Computed values

Q: What does r²SCAN give for bcc W Σ5 (210)[001] symmetrical tilt grain boundary with Re impurity (substituting for W 1.0 Å from the boundary plane, one solute atom per 0.90 nm²) (remark: this method missed its lab check)?
A: The impurity segregation energy with respect to the substitutional position in bulk W (negative = attractive) is -0.51 eV.